First-principles data

crystal; space group; system; functional; remark; result
cubic Ca3HgO; Pm-3m; -; GGA-PBEsol; -; "electronic DOS in a window of about ±0.2 eV centered on the Fermi energy 0.636 states/eV per atom; elastic stiffness constant C44 43.98 GPa"
orthorhombic NiPtW2; Pmmm; -; r2SCAN-L; -; "electronic DOS in a window of about ±0.2 eV centered on the Fermi energy 0.735 states/eV per atom; mean magnitude of the group velocity on the Fermi surface 3.674 10⁵ m/s"
trigonal Al3Zn2; P-3m1; cell parameters taken from Au2Al3; r2SCAN meta-GGA; doubtful; electronic DOS in a window of about ±0.2 eV centered on the Fermi energy 0.435 states/eV per atom
YCo2NiGa4; R-3m; -1.5% uniaxial strain along [0001]; GGA-PBEsol; -; "electronic DOS in a window of about ±0.2 eV centered on the Fermi energy 0.581 states/eV per atom; E_strain 1.483 meV per atom; uniaxial stress (tension positive) -2.182 GPa"
NiSi2; Fm-3m; +1.5% biaxial strain in the (001) plane; GGA-PBEsol; -; "electronic DOS in a window of about ±0.2 eV centered on the Fermi energy 0.299 states/eV per atom; mean magnitude of the group velocity on the Fermi surface 6.675 10⁵ m/s; E_strain 2.287 meV per atom; avg. in-plane stress (+ = tension) 2.130 GPa"
CaCu2AsSb; P3m1; -; GGA-PBEsol; -; electronic DOS in a window of about ±0.2 eV centered on the Fermi energy 0.436 states/eV per atom
rhombohedral Bi4S2Se; R-3m; -; mBEEF; -; electronic DOS in a window of about ±0.2 eV centered on the Fermi energy 0.159 states/eV per atom
rhombohedral Al2Au2C3; R3m; at 3 gigapascals; r2SCAN meta-GGA; -; electronic DOS in a window of about ±0.2 eV centered on the Fermi energy 0.380 states/eV per atom
tetragonal As2Si2TaV; P4mm; +3.6% (110) biaxial strain, out-of-plane dimension fixed; r2SCAN-L; -; electronic DOS in a window of about ±0.2 eV centered on the Fermi energy 0.284 states/eV per atom
CsRb3Cu2Sn2; Pm; -; GGA-PBEsol; -; electronic DOS in a window of about ±0.2 eV centered on the Fermi energy 0.708 states/eV per atom
tetragonal As4AuHf2; P-4m2; -; MVS; -; electronic DOS in a window of about ±0.2 eV centered on the Fermi energy 0.144 states/eV per atom
monoclinic Ag7Cu; C2/m; -; r2SCAN meta-GGA; -; "electronic DOS in a window of about ±0.2 eV centered on the Fermi energy 0.244 states/eV per atom; total-energy difference E − E_P4/mmm 12.39 meV per atom"
tetragonal Au4Cu3In; I4/mmm; ε_[100] = +2.4%, uniaxial; v2-sregTM; -; electronic DOS in a window of about ±0.2 eV centered on the Fermi energy 0.322 states/eV per atom
orthorhombic CsMgNaPb; Ama2; ε_[001] = +1.5%, uniaxial; r2SCAN meta-GGA; doubtful: the average over energy may be far from the value at the Fermi level itself, and can even change the other way; electronic DOS in a window of about ±0.2 eV centered on the Fermi energy 0.310 states/eV per atom
Pd2CdIn5; Amm2; at 1 GPa; WC; -; electronic DOS in a window of about ±0.2 eV centered on the Fermi energy 0.343 states/eV per atom
hexagonal BaSn; P6_3/mmc; -; GGA-PBEsol; doubtful; "electronic DOS in a window of about ±0.2 eV centered on the Fermi energy 1.130 states/eV per atom; mean magnitude of the group velocity on the Fermi surface 3.745 10⁵ m/s"